[PBEsol] ordered Zr2In0.5Ga0.5 [I422]: (ρλ)_ab = 16.34 10⁻¹⁶ Ω m², ρ × λ parallel to the c axis = 10.01 10⁻¹⁶ Ω m², Poisson's ratio νH in the Hill approximation = 0.297, longitudinal sound speed in the polycrystalline material = 4.953 km s⁻¹, shear sound speed (polycrystalline) = 2.662 km s⁻¹, ΘD (elastic) = 320.7 K
[vdW-DF] ZrRu3O8 [Immm] (remark: doubtful: it includes the strain energy of another functional's geometry): E_f = -1.73 eV per atom
[r2SCAN] Co2Sn3Pb [Fmm2]: density of electronic states g(E) within roughly 0.4 eV on either side of the Fermi level = 0.575 states/eV per atom, maximum zone-centre phonon frequency ω_max of the modelled cell = 205.8 cm-1
[TPSS] YPd [Cmcm], uniaxial [010] strain of -1.2%: density of electronic states g(E) within roughly 0.2 eV on either side of the Fermi level = 0.673 states/eV per atom, average Fermi velocity = 4.750 10⁵ m/s
[PET-OMat-S+D3(BJ) (machine-learned potential)] ZrTeS4 [P2/m]: cell volume per atom = 23.1 Å³/atom
[LDA] MgTiAgIn [P4mm]: calculated band gap Eg = 0.00 eV
[rVV10] ordered Sn0.75Ge0.25S0.5Se1.5 [P3m1], +2.4% axial strain along [1-100] at fixed cross-section: strain energy = 4.220 meV atom⁻¹, σ (uniaxial, tension positive) = 2.131 GPa
[MACE-MPA-0 (machine-learned potential)] aluminum orthophosphate [I-4]: modulus of rigidity (Hill average) = 23.58 GPa, aggregate Young's modulus Y (VRH) = 52.63 GPa, c11 = 74.71 GPa, c12 = -27.56 GPa, c13 = 14.13 GPa, c33 = 62.33 GPa [lab value: AlPO4 (berlinite, P3121): shear modulus = 33 GPa (single crystal, 298 K, isotropic average)]
[r2SCAN] sodium bisulfide [R3m]: cell volume per atom = 16.8 Å³/atom
[LDA] GeSb2Se2Te2 [R-3m], +1% (10-10) biaxial strain: cell volume per atom = 26.4 Å³/atom
[PBEsol] Pd2CdCu3 [P4/mmm]: calculated band gap Eg = 0.00 eV
[vdW-DF-cx] RuIr3 [Pmmm]: E_f = -0.02 eV per atom